According to HSE06 with spin–orbit coupling, p-type carriers in BeAs2 (beryllium arsenide) in C2/c has a Seebeck coefficient at 300 K and a carrier concentration of 1e+18 cm⁻³ of 350 μV/K, a Seebeck coefficient at 300 K and a carrier concentration of 1e+19 cm⁻³ of 182 μV/K, a Seebeck coefficient at 300 K and a carrier concentration of 1e+20 cm⁻³ of 84 μV/K and a Seebeck coefficient at 300 K and a carrier concentration of 1e+21 cm⁻³ of 35 μV/K.